DFT results

According to r²SCAN, Gd3InO6 in #36 has a minimum In–O interatomic distance of 2.02 Å and a minimum Gd–O interatomic distance of 2.26 Å.
According to r²SCAN, InAlO2 in R-3m has a minimum Al–O interatomic distance of 1.93 Å and a minimum In–O interatomic distance of 2.26 Å.
According to r²SCAN, Bi2MgO4 in #12 has a minimum Mg–O interatomic distance of 2.04 Å and a minimum Bi–O interatomic distance of 2.14 Å.
At the r2SCAN+rVV10 level, SnTeSe4 in C2/m shows a minimum Sn–Se interatomic distance of 2.73 Å and a minimum Te–Se interatomic distance of 2.81 Å.